r2SCAN, against HSE06's band edges predicts that interstitial H in NaAcSiSe4 (Ama2) has a defect's donor level, below the conduction-band bottom of 1.34 eV, a defect's acceptor level, above the valence-band top of 1.65 eV, a defect's deepest level, from the nearer band edge of 1.34 eV and a formation energy of interstitial H⁺ at the valence-band top, from H2 gas of 0.31 eV.
r2SCAN, against HSE06's band edges gives interstitial H in ScWN3 (R-3) a defect's donor level, below the conduction-band bottom of 0.22 eV, an interstitial hydrogen's acceptor level above the valence-band top of 2.72 eV and a defect's deepest level, from the nearer band edge of 0.22 eV.
r2SCAN+rVV10, against HSE06's band edges gives phosphorus on the sulfur site (PS) in NaAlS2 (P6_3mc, No. 186) a defect's donor level, below the conduction-band bottom of 1.55 eV, a dopant's acceptor level above the valence-band top of 0.84 eV and a defect's deepest level, from the nearer band edge of 0.71 eV.
r2SCAN+rVV10, against HSE06's band edges gives a hydrogen interstitial defect (H_i) in CuSe3Br (Pmna, No. 53) a defect's donor level, below the conduction-band bottom of 1.26 eV, a defect's acceptor level, above the valence-band top of 0.86 eV and a defect's deepest level, from the nearer band edge of 0.86 eV.
r2SCAN+rVV10, against HSE06's band edges predicts that phosphorus on the sulfur site (PS) in Na3BS3 (C2/c, No. 15) has a defect's donor level, below the conduction-band bottom of 2.76 eV, a dopant acceptor level above the valence-band top of 1.96 eV and a defect's deepest level, from the nearer band edge of 1.66 eV.
r2SCAN+rVV10, against HSE06's band edges gives interstitial H in RbI2 (P4/mmm) a defect's donor level, below the conduction-band bottom of 1.17 eV, an interstitial hydrogen's acceptor level above the valence-band top of 2.23 eV and a defect's deepest level, from the nearer band edge of 1.06 eV.
r2SCAN, against HSE06's band edges predicts that nitrogen on the oxygen site (N_O) in ScRhV2O8 (C2/m, No. 12) has a defect's donor level, below the conduction-band bottom of 2.32 eV, a defect's acceptor level, above the valence-band top of 1.38 eV and a defect's deepest level, from the nearer band edge of 1.38 eV.
r2SCAN+rVV10, against HSE06's band edges predicts that a hydrogen interstitial defect (H_i) in ordered Rb0.25K0.75Se (C2, No. 5) has a defect's donor level, below the conduction-band bottom of 1.88 eV, an interstitial hydrogen's acceptor level above the valence-band top of 0.87 eV and a defect's deepest level, from the nearer band edge of 0.87 eV.
r2SCAN+rVV10, against HSE06's band edges gives a hydrogen interstitial defect (H_i) in BaAsSe3 (P2_1/c, No. 14) a defect's donor level, below the conduction-band bottom of 1.06 eV, an interstitial hydrogen's acceptor level above the valence-band top of 1.35 eV and a defect's deepest level, from the nearer band edge of 1.06 eV.
r2SCAN, against HSE06's band edges predicts that nitrogen on the oxygen site (NO) in Al4CO4 (Cmc2_1, No. 36) has a defect's donor level, below the conduction-band bottom of 4.66 eV, a dopant's acceptor level above the valence-band top of 2.30 eV and a defect's deepest level, from the nearer band edge of 2.30 eV.
r2SCAN, against HSE06's band edges gives antimony on the tellurium site (SbTe) in RbGaTe2 (I4/mcm, No. 140) a defect's donor level, below the conduction-band bottom of 1.44 eV, a dopant's acceptor level above the valence-band top of 1.03 eV and a defect's deepest level, from the nearer band edge of 0.59 eV.
r2SCAN, against HSE06's band edges gives silicon on the gallium site (SiGa) in calcite-type GaBO3 (R-3c, No. 167) a defect's donor level, below the conduction-band bottom of 0.52 eV and a defect's deepest level, from the nearer band edge of 0.52 eV.
r2SCAN, against HSE06's band edges predicts that C on N's site in LiMgN (Pnma) has a defect's donor level, below the conduction-band bottom of 2.66 eV, a dopant's acceptor level above the valence-band top of 1.66 eV and a defect's deepest level, from the nearer band edge of 1.66 eV.
r2SCAN+rVV10, against HSE06's band edges gives a hydrogen interstitial defect (H_i) in Pb2InBr5 (I4/mcm, No. 140) a defect's donor level, below the conduction-band bottom of 1.39 eV, an interstitial hydrogen's acceptor level above the valence-band top of 1.88 eV and a defect's deepest level, from the nearer band edge of 1.39 eV.
r2SCAN, against HSE06's band edges gives O vacancy in Li2MgO2 (P-3m1) a defect's donor level, below the conduction-band bottom of 2.95 eV, a defect's acceptor level, above the valence-band top of 6.81 eV and a defect's deepest level, from the nearer band edge of 2.95 eV.
r2SCAN+rVV10, against HSE06's band edges predicts that sulfur on the chlorine site (SCl) in vacancy-ordered double perovskite Cs2HfCl6 has a defect's donor level, below the conduction-band bottom of 3.82 eV, a dopant's acceptor level above the valence-band top of 2.65 eV and a defect's deepest level, from the nearer band edge of 2.65 eV.
r2SCAN, against HSE06's band edges predicts that Tl on Pb's site in Pb2MoO5 (C2/m) has a defect's donor level, below the conduction-band bottom of 2.51 eV, a defect's acceptor level, above the valence-band top of 1.27 eV and a defect's deepest level, from the nearer band edge of 1.27 eV.
r2SCAN+rVV10, against HSE06's band edges predicts that P on S's site in KYS2 (R-3m) has a defect's donor level, below the conduction-band bottom of 2.50 eV, a defect's acceptor level, above the valence-band top of 1.34 eV and a defect's deepest level, from the nearer band edge of 1.34 eV.
r2SCAN+rVV10, against HSE06's band edges gives a hydrogen interstitial defect (H_i) in NaScSe2 (R-3m, No. 166) a defect's donor level, below the conduction-band bottom of 0.95 eV, an interstitial hydrogen's acceptor level above the valence-band top of 1.23 eV and a defect's deepest level, from the nearer band edge of 0.95 eV.
r2SCAN+rVV10, against HSE06's band edges gives interstitial H in NaAcPo2 (R-3m) a defect's donor level, below the conduction-band bottom of 1.26 eV, an interstitial hydrogen's acceptor level above the valence-band top of 0.67 eV and a defect's deepest level, from the nearer band edge of 0.67 eV.
r2SCAN+rVV10, against HSE06's band edges gives a hydrogen interstitial defect (H_i) in CsSnI3 (Cmcm, No. 63) a defect's donor level, below the conduction-band bottom of 1.29 eV, an interstitial hydrogen's acceptor level above the valence-band top of 0.82 eV and a defect's deepest level, from the nearer band edge of 0.82 eV.
r2SCAN, against HSE06's band edges predicts that a hydrogen interstitial defect (H_i) in Li3CuTe2 (Ibam, No. 72) has a defect's donor level, below the conduction-band bottom of 1.94 eV, a defect's acceptor level, above the valence-band top of 0.68 eV and a defect's deepest level, from the nearer band edge of 0.68 eV.
r2SCAN, against HSE06's band edges gives interstitial H in KCu3S2 (C2/m) a defect's donor level, below the conduction-band bottom of 1.15 eV, an interstitial hydrogen's acceptor level above the valence-band top of 0.78 eV and a defect's deepest level, from the nearer band edge of 0.75 eV.
r2SCAN, against HSE06's band edges gives K on Pb's site in Pb3Ta2Nb2O13 (Pmma) a defect's donor level, below the conduction-band bottom of 2.46 eV, a defect's acceptor level, above the valence-band top of 1.15 eV and a defect's deepest level, from the nearer band edge of 1.15 eV.